Simulation summary

When MoNi4 (I4/m) is calculated with DFT (PBEsol), the formation energy from the elements is -0.11 eV atom⁻¹.

When Ag2Ca3Zn (P4/mmm, no. 123) is calculated with hybrid DFT (HSE06) (remark: doubtful: it includes the strain energy of another functional's geometry), the formation energy from the elements is -0.22 eV atom⁻¹.

When Mo2Pd2TiV (Imma, no. 74) is calculated with r2SCAN-L, the formation energy from the elements is -0.27 eV atom⁻¹.

We ran MACE-MPA-0+D3(BJ) (machine-learned potential) on CeH2O6P2 (P-3m1, no. 164) and found that its formation energy from the elements is -2.29 eV atom⁻¹.